DFT results

Y3CuSn2 (Pnma) was studied in r²SCAN+rVV10, where its magnetic moment per atom equals 0.00 Bohr magnetons per atom.
Nb5Ga13 (Cmmm) was studied in r²SCAN, where its magnetic moment per atom equals 0.00 Bohr magnetons per atom.
trigonal Al2 Ga1 P3 (P3m1, No. 156) was studied in r²SCAN, where its magnetic moment per atom equals 0.00 Bohr magnetons per atom.
LiCaNi2Ge2 (P-3m1) was studied in r²SCAN, where its magnetic moment per atom equals 0.00 Bohr magnetons per atom.
orthorhombic Dy-123 was studied in r²SCAN (remark: 4f moments left out), where its magnetic moment per atom equals 0.00 Bohr magnetons per atom.
Within r²SCAN, monoclinic F3 Tl2 (C2/m, No. 12) is found to have a magnetic moment per atom of 0.00 Bohr magnetons per atom.
orthorhombic Au1 Ba1 Se3 Y1 (Cmcm, No. 63) was studied in HSE, where its magnetic moment per atom equals 0.00 Bohr magnetons per atom.
Within r²SCAN+rVV10, rhombohedral Er8 Eu7 Te16 V1 (R-3m, No. 166) (remark: 4f moments left out; the magnetic order is undecided) is found to have a magnetic moment per atom of 0.31 Bohr magnetons per atom.
Within optB86b-vdW, rhombohedral selenium(VI) fluoride (R-3, No. 148) is found to have a magnetic moment per atom of 0.00 Bohr magnetons per atom.
Within r²SCAN, MgNi6Si4 (P-6m2) is found to have a magnetic moment per atom of 0.00 Bohr magnetons per atom.
tetragonal Fe1 O6 Pd1 Sr2 (I4/m, No. 87) was studied in r²SCAN, where its magnetic moment per atom equals 0.00 Bohr magnetons per atom.
hexagonal Ir1 La2 Si3 (P6/mmm, No. 191) was studied in r²SCAN, where its magnetic moment per atom equals 0.00 Bohr magnetons per atom.
Cs4MnF6 (R-3c) was studied in r²SCAN+U (remark: the magnetic order is undecided), where its magnetic moment per atom equals 0.45 Bohr magnetons per atom.
Within r²SCAN+rVV10, orthorhombic Ag2 Ge1 S1 Se2 (Cmc21, No. 36) is found to have a magnetic moment per atom of 0.00 Bohr magnetons per atom.
Within r²SCANh, triclinic ordered Ba0.875Sr0.125SnO2 (P1, No. 1) is found to have a magnetic moment per atom of 0.00 Bohr magnetons per atom.
Within r²SCAN+rVV10, rhombohedral C1 Cl1 Cs3 O3 (R-3c, No. 167) is found to have a magnetic moment per atom of 0.00 Bohr magnetons per atom.